Sr4BaO5 (C2/m) | DFT (r2SCAN) | mass per unit volume 5.24 g cm⁻³ | energy above the lowest-energy combination of other phases 17 meV per atom | cohesive energy of the solid 5.25 eV atom⁻¹
OsScB2 (Pnma) | r2SCAN+rVV10 | mass per unit volume 9.52 g cm⁻³ | energy above the lowest-energy combination of other phases -21 meV per atom | cohesive energy of the solid 7.09 eV atom⁻¹ | DOS at the Fermi level 0.31 per eV per atom